Computed values

CsNaMgPb (Ama2, No. 40), [001] axis strained uniaxially by -1.5%
functional: PET-OMat-S (machine-learned potential)
V/N: 41.8 Å³/atom